Computed values

r2SCAN+rVV10 gives the band of the C-C stretch of CH3 bonded to C (mixed with the N-C stretch of CH2 bonded to C and N; rock of CH3 bonded to C; the lower in wavenumber of 2 such; one mode per cell) at the reacting site before the step O-H* + O-Hf(NEtMe)3* → (O)2Hf(NEtMe)2* + HNEtMe (earlier: Hf(NEtMe)4 binds at O-H and loses NEtMe as HNEtMe) on a-SiO2 with 4.1 surface OH sites per nm² (lateral cell size 1.5 nm²) (remark: one small patch, and a learned potential made the glass) a mean length of the bonds involved in the stretch of 1.524 Å, a Cartesian IFC between the bonded atoms in the bond direction of 17.7 eV/Å² and a fraction of the band's vibrational character from the assigned motion of 26 %.